DFT results

* pyrochlore Lu2Ti2O7 [Fd-3m]: r2SCAN electron hopping barrier 0.10 eV